{"formula": "Cs₂SrNb₂O₇", "sg": "#12", "xc": "DFT-r2SCAN", "m_e*[100] [m_e]": 0.37, "electron effective mass m_e* along the b direction [m_e]": 0.41}
{"formula": "C₁₄H₁₈BrNOS", "sg": "#4", "xc": "r2SCAN+rVV10", "electron effective mass m_e* along the b direction [m_e]": 0.87}
{"formula": "C₈H₆Cl₃NO", "sg": "#7", "xc": "r2SCAN+rVV10", "electron effective mass m_e* at 27° to [10−1] [m_e]": 3.6, "electron effective mass m_e* along the b direction [m_e]": 4.0, "electron effective mass m_e* at 21° to [101] [m_e]": 4.8}
{"formula": "LiH₃F₄", "sg": "#167", "xc": "DFT-r2SCAN", "electron eff. mass (ab plane) [m_e]": 0.59, "electron effective mass along c [m_e]": 0.69}
{"formula": "Ca₃BiO₃Cl₃", "sg": "#62", "xc": "DFT-r2SCAN", "m_e*[100] [m_e]": 5.8, "electron effective mass m_e* along the b direction [m_e]": 6.3, "electron effective mass along c [m_e]": 18}
{"formula": "Rb₂(H₃PO₄)(SeO₄)", "sg": "#7", "xc": "DFT-r2SCAN", "conduction-band effective mass at 11° from the normal to the (001) plane [m_e]": 0.66, "electron effective mass m_e* along the b direction [m_e]": 0.70, "electron mass 11° off the a-axis [m_e]": 0.74}
{"formula": "K2LiInP2", "sg": "Ibam", "xc": "r2SCAN+rVV10", "m_e*[100] [m_e]": 0.39, "electron effective mass along c [m_e]": 0.48, "electron effective mass m_e* along the b direction [m_e]": 0.59}
{"formula": "AgSiTeO6", "sg": "C2/c", "xc": "DFT-r2SCAN", "electron effective mass m_e* at 19° to [101] [m_e]": 2.1, "electron effective mass m_e* at 17° to [10−1] [m_e]": 8.8, "electron effective mass m_e* along the b direction [m_e]": 13}